Computed values

hybrid DFT (HSE06) predicts that Sr2HgGe (Fm-3m) (remark: doubtful) has an imaginary part of the refractive index at 589 nm of 3.830 and an imaginary part of the refractive index at 193 nm of 1.890.
LAK predicts that ordered Sr₂AlGeAs₀.₅P₀.₅ (Pm) (remark: doubtful) has an imaginary part of the refractive index at 589 nm of 1.064.
DFT (r2SCAN) gives Pd₄AgAuSn₂ (P4/nmm) an imaginary part of the refractive index at 589 nm of 2.344 and an imaginary part of the refractive index at 193 nm of 1.871.
DFT-PBEsol gives ordered In₀.₅Al₀.₅Sb₀.₂₅As₀.₇₅ (Cmmm) (remark: doubtful) an imaginary part of the refractive index at 589 nm of 3.933.
hybrid DFT (HSE06) gives GeAsS₃ (C2/m) (on the lattice of SiAsS3) (remark: doubtful) an imaginary part of the refractive index at 589 nm of 0.000.
DFT-PBEsol predicts that ordered Nb₀.₃₇₅Ta₀.₆₂₅ (P4/mmm) (on the lattice of V3Ta5) (remark: doubtful) has an imaginary part of the refractive index at 589 nm of 3.301.
DFT-PBEsol gives Ru₂PO₅ (I4₁/amd) an imaginary part of the refractive index at 589 nm of 1.771, an index of refraction at 193 nm of 2.513 and an imaginary part of the refractive index at 193 nm of 1.291.
DFT-PBEsol predicts that TaP (Cmcm) (+2% biaxial strain in the (001) plane) (remark: doubtful: two programs disagree under PBEsol) has an imaginary part of the refractive index at 589 nm of 3.148.
DFT (r2SCAN) predicts that MoRu₅ (Cmmm) (remark: doubtful: two programs disagree under PBEsol) has an imaginary part of the refractive index at 589 nm of 5.375 and an imaginary part of the refractive index at 193 nm of 2.621.
DFT-PBEsol gives Hg8S3O2SeTe2 (Pmm2) (on the lattice of Cd8S3O2SeTe2) (remark: doubtful) an imaginary part of the refractive index at 589 nm of 1.114.
r²SCAN0 predicts that Bi₄Ti₃O₁₂ (I4/mmm) (at 5 GPa) has an imaginary part of the refractive index at 589 nm of 0.000.
DFT-PBEsol predicts that V₅RhGa₂ (P-4m2) (remark: doubtful: two programs disagree under PBEsol) has an imaginary part of the refractive index at 589 nm of 4.022 and an imaginary part of the refractive index at 193 nm of 2.256.
evGW@r²SCAN gives SnS₂ (P-6m2) (remark: doubtful) an imaginary part of the refractive index at 589 nm of 0.084.
GW (G0W0@HSE06) gives AlBiSe (Pnma) (on the lattice of AlBiTe) (remark: doubtful) an imaginary part of the refractive index at 589 nm of 0.080.
hybrid DFT (HSE06) predicts that KBaHgSb (P4₂/mmc) (remark: doubtful) has an imaginary part of the refractive index at 589 nm of 2.410.
PBEsol+D3(BJ) predicts that Cu₄Al (P2₁3) (+3% biaxial strain in the (001) plane) (remark: doubtful) has an imaginary part of the refractive index at 589 nm of 4.230.